Q: What does RPBE//r²SCAN+rVV10 give for the etch step (*O)2SiF2 + CF3(g) → (*O)SiF2• + *OCF3 (CF3• breaking the Si-O back bond, from the O side; once the site has reacted with 1 HF) on amorphous SiO2 with 4.1 F per nm² (at a site where one Si atom starts bonded to F at 1.56, F at 1.57, O at 1.60, O at 1.60 Å, 1.45 nm² cell) (remark: r2SCAN+rVV10 missed its lab check on barriers; a structure isn't fully relaxed; one patch of a glass that a learned potential made; one site of one small amorphous model; semilocal DFT tends to lower or remove radicals' barriers; the surface is metastable, as it has a lower form)?
A: The transition-state energy relative to the separated reactants is 3.94 eV.

Task: estimate the rev-vdW-DF2//r²SCAN+rVV10 result for the etch step (*Si)2(*SiH)Si(NH2) + HCl(g) → (*Si)2SiCl(NH2) + *SiH2 (HCl breaking the Si-Si dimer bond) on Si(100)-(2×1) fully covered by NH2–Si–Si–H dimers, all oriented the same way within the row (1.18 nm² supercell) (remark: r2SCAN+rVV10 missed its lab check on barriers; a higher saddle may lie on the way).
Answer: transition-state energy relative to the separated reactants 0.48 eV and backward barrier 1.50 eV

Q: What does PBE0-D3(BJ) on r²SCAN+rVV10 geometries give for the reaction Si-O + HCl → Si-Cl + H-O of one molecule with one Si-O bond in BPSG with an atomic ratio B:P:Si = 3:2:14 (modeled as Si28B6P4O75) (attack on the Si of one SiO4 unit, at a 1.6 Å bond selected for a low-lying product, leaving O attached to 1 B and 1 Si at an angle of 140°) (remark: barely checked against measurements; the glass is a bond-switching model; probably about 0.2 eV too low, to judge by coupled cluster on molecules)?
A: The reaction barrier measured from the free molecule and the empty glass is 1.56 eV and the barrier to reaction from the molecule's energetically most favourable state beside the bond is 1.94 eV.

Q: What does r²SCAN on r²SCAN+rVV10 geometries give for the reaction B-C + CH3OH → B-OCH3 + H-C of one molecule with one B-C bond in amorphous SiBCN with 8% H (modelled as Si28B24N54C8H10) (at one 1.55 Å bond picked as typical, with the attacked B bonded to 2 N and 1 C, and the leaving C to 2 B and 2 Si at angles of 99°, 111° and 118° to the bond) (remark: barely checked against measurements; the glass is a bond-switching model; this glass's gap and easiest reactions may be those of defects; probably about 0.2 eV too low, to judge by coupled cluster on molecules)?
A: The reaction barrier measured from the free molecule and the empty glass is 2.11 eV and the barrier to reaction from the molecule's energetically most favourable state beside the bond is 2.45 eV.

Task: estimate the rev-vdW-DF2 on r²SCAN+rVV10 geometries result for the reaction Si-O + CH3OH → Si-OCH3 + H-O of one molecule with one Si-O bond in hydrogen-free a-SiOC containing 9 at.% carbon (Si42C10O64 cell) (lowest obtained in a survey of bonds of the same type) (remark: barely checked against measurements; the glass is a bond-switching model; probably about 0.2 eV too low, to judge by coupled cluster on molecules).
Answer: reaction barrier measured from the free molecule and the empty glass -0.35 eV

Q: What does r²SCAN+rVV10 give for the reaction Si-OH + CH3OH → Si-OCH3 + H2O of one molecule with one Si-OH bond in amorphous SiO2 (OH/Si = 1/6, modeled as Si36O75H6) (attack on the Si of one SiO4 unit, at a 1.62 Å bond selected for a low-lying product, leaving O attached to 1 H and 1 Si at an angle of 115°) (remark: barely checked against measurements; the glass is a bond-switching model; probably about 0.2 eV too low, to judge by coupled cluster on molecules)?
A: The reaction barrier measured from the free molecule and the empty glass is 0.97 eV and the barrier to reaction from the molecule's energetically most favourable state beside the bond is 1.72 eV.